Calculated properties

r2SCAN+SOC predicts that bismuth at the tin position in Ag₆InSn [P-6m2] (1/6 substitution) has a density of states N(E) averaged over approximately E_F ± 0.4 eV of 0.280 states/eV per atom.

DFT-HSE06 predicts that tantalum at the zirconium position in ZrTiSn [P4/nmm] (1/8 substitution) has a density of states N(E) averaged over approximately E_F ± 0.4 eV of 0.676 states/eV per atom.

DFT-HSE06 gives a neutral missing palladium atom (next to 4 Mg and 8 Pd) in MgTaPd₆ [P4/mmm] (calculated in a cell of 32 atoms) a density of states N(E) averaged over approximately E_F ± 0.4 eV of 0.219 states/eV per atom.

BEEF-vdW predicts that gallium at the copper position in infinite-layer CaCuO₂ (1/8 substitution) has a density of states N(E) averaged over approximately E_F ± 0.4 eV of 0.161 states/eV per atom.

SG4 gives La2Rh3AuGa4 [P-4m2] a density of states N(E) averaged over approximately E_F ± 0.4 eV of 0.748 states/eV per atom.

r2SCAN+D3(BJ) predicts that Se substituting for S (site 3 of 8) in NbWS4 [R3m] (1 in 24) has a density of states N(E) averaged over approximately E_F ± 0.4 eV of 0.353 states/eV per atom.

DFT (LDA) predicts that TiNb₃S₈ [P-3m1] has a density of states N(E) averaged over approximately E_F ± 0.4 eV of 0.484 states/eV per atom and a formation energy referenced to the P-3m1 phases of TiS₂ and NbS₂ of 0.796 meV atom⁻¹.

DFT (LDA) predicts that MgLa₂Ni₄Ge₃ [P-4m2] has a density of states N(E) averaged over approximately E_F ± 0.4 eV of 0.732 states/eV per atom.

DFT-HSE06 predicts that a neutral missing titanium atom (site 2 of 2) in Ti₃CrN₄ [Pmmm] (calculated in a cell of 32 atoms) has a density of states N(E) averaged over approximately E_F ± 0.4 eV of 0.237 states/eV per atom, a spin polarization near the Fermi level of -23.11 %, a total spin moment per cell of 10.37 μ_B and a largest atomic spin magnetic moment of 2.488 μ_B.

vdW-DF3-opt2 gives platinum at the gold position in BaAuCu [P-6m2] (1/8 substitution) (remark: doubtful) a density of states N(E) averaged over approximately E_F ± 0.4 eV of 0.380 states/eV per atom.

DFT (LDA) gives yttrium at the silver position in phi-AgIn₂ (Y doping level: 25%) a density of states N(E) averaged over approximately E_F ± 0.4 eV of 0.432 states/eV per atom.

DFT-HSE06 predicts that Ga substituting for Sn (site 2 of 3) in Ir5Sn7 [I4mm] (1 in 21) has a density of states N(E) averaged over approximately E_F ± 0.4 eV of 0.314 states/eV per atom.

HSE12 gives molybdenum at the chromium position in Cr₂Mn₃Al [P4/mmm] (1/8 substitution) a density of states N(E) averaged over approximately E_F ± 0.4 eV of 0.207 states/eV per atom.

DFT-r2SCAN predicts that MnPtGe [P-6m2] has a density of states N(E) averaged over approximately E_F ± 0.4 eV of 0.376 states/eV per atom, a spin polarization near the Fermi level of -24.72 % and a largest atomic spin magnetic moment of 4.112 μ_B.

AM05 gives a neutral missing aluminum atom (site 2 of 5) in Mo₂CoAl₉ [P1] (calculated in a cell of 36 atoms) a density of states N(E) averaged over approximately E_F ± 0.4 eV of 0.537 states/eV per atom.

DFT-HSE06 gives copper at the silver position in Mo₅Ag₂ [I4/mmm] (1/10 substitution) (remark: doubtful: the cells may differ in a second way, such as a distortion that only some of them made, so their differences needn't come from the stated change) a density of states N(E) averaged over approximately E_F ± 0.4 eV of 0.484 states/eV per atom.

DFT-PBEsol gives C substituting for P in Ca5SbP2 [Fmmm] (1 in 8) a density of states N(E) averaged over approximately E_F ± 0.4 eV of 0.283 states/eV per atom.

DFT-HSE06 predicts that aluminum at the gold position in Nb₃AuN [R-3m] (1/7 substitution) has a density of states N(E) averaged over approximately E_F ± 0.4 eV of 0.586 states/eV per atom.

DFT-PBEsol predicts that MgHf₂C [P6₃/mmc] has a density of states N(E) averaged over approximately E_F ± 0.4 eV of 0.644 states/eV per atom.

rev-vdW-DF2 predicts that PdPtSn [P31m] has a density of states N(E) averaged over approximately E_F ± 0.4 eV of 0.263 states/eV per atom.

r2SCAN+D3(BJ)-ATM predicts that Sn substituting for In (4-fold site) in ScIn2S4 [Imma] (1 in 8) has a density of states N(E) averaged over approximately E_F ± 0.4 eV of 0.289 states/eV per atom.

DFT-r2SCAN gives HoNi₄Au [F-43m] a density of states N(E) averaged over approximately E_F ± 0.4 eV of 1.043 states/eV per atom, a spin polarization near the Fermi level of -46.69 % and a largest atomic spin magnetic moment of 3.836 μ_B.

DFT-HSE06 gives Se substituting for B in Hf4In2BN [P-3m1] (1 in 4) a density of states N(E) averaged over approximately E_F ± 0.4 eV of 0.290 states/eV per atom.

r2SCAN+SOC gives neutral antisite aluminum on the gold sublattice (12-fold site) in Au₇Al₃ [P6₃mc] (calculated in a cell of 40 atoms) a density of states N(E) averaged over approximately E_F ± 0.4 eV of 0.285 states/eV per atom.

HISS predicts that tungsten at the scandium position (8-fold site) in Sc₄Pt₃Ag [R-3m] (1/16 substitution) has a density of states N(E) averaged over approximately E_F ± 0.4 eV of 0.483 states/eV per atom.

r2SCAN+SOC gives Si substituting for C in Nb8CN4 [P4/mmm] (1 in 4) a density of states N(E) averaged over approximately E_F ± 0.4 eV of 0.612 states/eV per atom.

DFT (LDA) gives CuAl₂Ru₂ [P4/m] a density of states N(E) averaged over approximately E_F ± 0.4 eV of 0.659 states/eV per atom.

r2SCAN-L gives Zn substituting for Al (next to 8 Al, 2 Nb, 1 Ta and 1 W) in TaNbWAl9 [Fmm2] (1 in 27) a density of states N(E) averaged over approximately E_F ± 0.4 eV of 0.266 states/eV per atom.

r2SCAN+rVV10 gives La₂MnIr₃ [R-3m] a density of states N(E) averaged over approximately E_F ± 0.4 eV of 0.639 states/eV per atom, a spin polarization near the Fermi level of -7.31 % and a largest atomic spin magnetic moment of 3.656 μ_B.

r2SCAN+SOC predicts that Ca substituting for Sc in Y4ScAs5 [I4/m] (1 in 4) has a density of states N(E) averaged over approximately E_F ± 0.4 eV of 0.129 states/eV per atom.

DFT-HSE06 gives Y8Ni [P-62m] a density of states N(E) averaged over approximately E_F ± 0.4 eV of 1.026 states/eV per atom.

DFT (LDA) predicts that aluminum at the tin position (site 2 of 3) in Sn₃Ge₁₁ [R3m] (1/9 substitution) has a density of states N(E) averaged over approximately E_F ± 0.4 eV of 0.111 states/eV per atom.